Within LDA, SrHfO₃ (perovskite, 8 f.u. cell, 6 Ca in place of Sr) (disorder modeled by one quasirandom supercell at zero stress) (remark: not checked against measurements) is found to have an energy relative to 0.25 perovskite SrHfO3 + 0.75 perovskite CaHfO3 of 37.9 meV per formula unit.
the elementary step CH₃CCHCCH₂* → CH₃CCHCCH* + H* at the Co/Si-terminated (100) surface of CoSi was studied in rev-vdW-DF2, where its C-H distance in the transition state (breaking bond) equals 1.61 Å, its magnitude of the transition state's imaginary frequency (rigid slab) equals 808 cm-1, its net Bader charge on the adsorbate in the transition state equals -1.95 e and its zero-point correction to the forward barrier equals -0.11 eV.